Computed values

HSE gives K4Pt2Te3Se (space group Cm) a calculated band-gap energy of 1.69 eV.
PBEsol+DMFT predicts that the neutral C interstitial (C_{i}) in Au1 In1 Pd2 (space group P4/mmm) (32 atoms per supercell) has a highest long-lived on-site d-electron moment in the paramagnetic (PM) phase of 0.018 μ_B and a largest instantaneous d-shell magnetic moment of 0.777 μ_B.
HSE gives the Al6 Cu2 Ni1 Pt1 (0 1 0) surface (space group Cm) (thickness t = 8.3 Å) a near-Fermi-level density of states (DOS, window half-width ≈ 0.2 eV) of 0.254 states/eV per atom.
r2SCAN+D3(BJ) predicts that a freestanding sheet of Cl3 I1 N1 V1 (space group P-1) (layer count 1) (remark: doubtful) has a hole effective mass (harmonic mean over directions) of 1.666 mₑ.